Computed values

F on N's site in a stack of amorphous HfO2 and amorphous SiO2 between TiN(001) electrodes with 1.7 more O per nm², in the electrode's outer plane at interface 1 (with the amorphous HfO2), at a site bonded to 5 Ti, 8.6×10¹³ per cm² | hybrid DFT (HSE06) (remark: one site in one model) | Bader charge on F: -0.88 e
rhombohedral lanthanum aluminum oxide (R-3c, no. 167), F interstitial | DFT (r2SCAN) | Bader charge of the F atom in charge state +1: -0.89 e | Bader charge of the F atom in charge state -1: -0.82 e